Simulation summary

When Nb<sub>3</sub>C<sub>2</sub>O<sub>2</sub> (P-3m1, No. 164) is calculated with DFT-r2SCAN, the ρ<sub>calc</sub> is 6.71 g/cm³, the E<sub>coh</sub> per atom is 7.10 eV per atom and the density of states at the Fermi energy is 0.34 per eV per atom.

When Fe<sub>3</sub>Co<sub>4</sub>Ni<sub>16</sub>B<sub>6</sub> (F-43m, No. 216) is calculated with DFT-r2SCAN, the ρ<sub>calc</sub> is 8.37 g/cm³, the energy relative to competing phases is 34 meV atom⁻¹, the E<sub>coh</sub> per atom is 5.19 eV per atom and the density of states at the Fermi energy is 0.53 per eV per atom.